Computed values

pristine GaAs(110), C atom (bonded to 3 H and N; one of 8 alike) of intact adsorbed Hf(NMe2)4, at a coverage of 0.74/nm² by PBEsol ΔSCF on r²SCAN+rVV10 geometries (remark: its lab check passed, but had no case like this) => C 1s BE (vs. E<sub>vac</sub> of the adsorbate-free surface, one-point calibration to experiment) 290.68 eV
pristine AlN(10-10), C atom (bonded to H and 2 C, and to N of the surface) of intact adsorbed Ru(EtCp)2, at a coverage of 0.59/nm² by r²SCAN ΔSCF on r²SCAN+rVV10 geometries (remark: its lab check passed, but had no case like this; partly dissociated, with a bond stretched by over 18%) => C 1s BE (vs. E<sub>vac</sub> of the adsorbate-free surface, one-point calibration to experiment) 290.73 eV
a single Al adatom on bare monoclinic HfO2(-111) by PBEsol (remark: the same calculation in r2SCAN+rVV10 missed its lab check on barriers) => E<sub>d</sub> (hopping, easiest direction) 0.887 eV, E<sub>d</sub> (hopping, second easiest direction) 1.155 eV
amorphous 3:2:1 indium-gallium-zinc oxide, O atom (bonded to 2 In, 1 Ga and 1 Zn; 3.52 Å from the defect) at interstitial H (charge +1; as a hydroxyl; nearest metals In at 2.5 Å, Zn at 2.5 Å, Zn at 2.8 Å, In at 2.9 Å and In at 3.0 Å) by LAK on r²SCAN geometries (remark: such values missed their lab check; a learned potential made the glass) => ¹⁷O quadrupole coupling C_Q (eQV_zz/h) 1.53 MHz